First-principles data

VSe2, neutral vanadium on the Se site in a sheet, simulation box of 36 atoms
functional: PBEsol
remark: doubtful
work function Φ: 5.33 eV

HfWO4 (I41md), (110) surface, 9.6 Å film
functional: HSE06
electron affinity χ: 4.36 eV